Simulation summary

1. Pb5GeO8 (P-1): LAK (remark: doubtful) hole mass (harmonic mean over directions) 1.738 m_e